{"compound": "Ir(111) with a quarter monolayer of O adsorbed at fcc hollows in a (2×2) pattern", "system": "surface Ir atom (bonded to 9 Ir, and to O of the adsorbate; 1.2 Å below the adsorbate-free surface's top heavy atom) beside intact adsorbed SiMe3(OH), at a coverage of 0.98/nm²", "method": "PBEsol ΔSCF on r2SCAN+rVV10 geometries", "remark": "its lab check passed, but had no case like this", "E_B(Ir 4f7/2) (E_F = 0, calibrated to one experimental line) [eV]": 60.47, "Ir 4f7/2 chemical shift referenced to the substrate's own Ir 4f7/2 line [eV]": -0.33}